| Compound | Symmetry | Theory | Magnetic moment per atom [Bohr magnetons per atom] |
|---|---|---|---|
| Sr4CuO5 | Cmcm | HSE06 | 0.00 |
| VO (vanadium oxide) | Pmmn, no. 59 | r²SCAN+rVV10 | 0.00 |
| YSbSe₄ | P3̄m1, no. 164 | r²SCAN+rVV10 | 0.00 |
| GaV₂O₆ (gallium vanadium oxide) | P2₁/c, no. 14 | r2SCAN | 0.11 |